With HSE, we obtain for Dy2S2Te in I4/mmm (lattice parameters set to Ce2S2Te values) a magnetic moment per atom of 2.00 μ_B/atom.

With AM05, we obtain for Sn5Ge10Pb in P3m1 a calculated band gap Eg of 0.00 eV.